Calculated properties

Compound; Space group; System; Method; Remark; Substitution energy [eV]
MnPd9Au2 intermetallic; P4/mmm; Ni_Au defect, 1-in-8 replacement; DFT-PBEsol; -; 0.53
Au5Zn4Al intermetallic; P4/mmm; Ag_Zn defect (next to 1 Al, 8 Au and 5 Zn), 1-in-16 replacement; DFT-r2SCAN; -; 0.15
Cu2In3 intermetallic; P-3m1; Cd_In defect (11-fold site), 1-in-18 replacement; DFT-HSE06; doubtful: it includes the strain energy of another functional's geometry; -0.21
Al4Zr2C5 (aluminum zirconium carbide); C2/m; Pb_Al defect (site 1 of 2), 1-in-12 replacement; SG4; -; 3.63
monoclinic indium vanadate; C2/m; Ge_O defect (site 4 of 5), 1-in-16 replacement; DFT (LDA); doubtful: it includes the strain energy of another functional's geometry; 4.65
K2NiF4-type Ba2ZrO4; -; Sr_Ba defect, 1-in-10 replacement; DFT-r2SCAN; -; 0.09
Ca6PdAu5 intermetallic; C2/m; Ba_Ca defect (next to 6 Au and 2 Pd), 1-in-18 replacement; BEEF-vdW; doubtful: it includes the strain energy of another functional's geometry; 0.36
Pt4SSe5Te2; P3m1; P_Se defect (site 1 of 5), 1-in-15 replacement; r2SCAN+rVV10; -; 0.28